{"compound": "As2BaIrMn", "space_group": "I-4m2", "method": "SevenNet-0 (machine-learned potential)", "elastic constant C44 [GPa]": 17.24}
{"compound": "GaAl2As3", "space_group": "I-4m2", "system": "on the lattice of GaAl2P3", "method": "PET-MAD-S 1.6 (machine-learned potential)", "elastic constant C44 [GPa]": 56.87}
{"compound": "BeCdSSe", "space_group": "P3m1", "method": "PET-MAD-S 1.6+D3(BJ) (machine-learned potential)", "elastic constant C44 [GPa]": 22.32, "Poisson's ratio (Hill average)": 0.326, "longitudinal speed of sound in a polycrystal [km/s]": 4.565, "transverse speed of sound in a polycrystal [km/s]": 2.317, "elastic Debye temperature [K]": 282.0}
{"compound": "Ti3Ni3SiGe2", "space_group": "P-62m", "method": "PET-OMat-S (machine-learned potential)", "elastic constant C44 [GPa]": 107.5}